First-principles data

Q: What does DFT-r2SCAN give for Ga₂Ti₅N₃ (space group No. 166)?
A: The V/N is 12.2 Å^3/atom.

Q: What does DFT-r2SCAN give for K₂AgAu (space group No. 38)?
A: The V/N is 33.6 Å^3/atom.